Simulation summary

* In2MgLi (I4/mmm), wavelength: 250, thickness: 10: DFT-PBEsol least plasma energy over polarisations 7.70 eV, ratio of the second-greatest to the greatest of the three principal plasma energies 1, reflectance at 250 nm 80 %, plasmonic quality −ε1/ε2 at 250 nm 3.07, lightness L* 87, redness a* 1
* BaPTe3 (P2_1/c): r2SCAN+rVV10 volume 35.0 Å³ per atom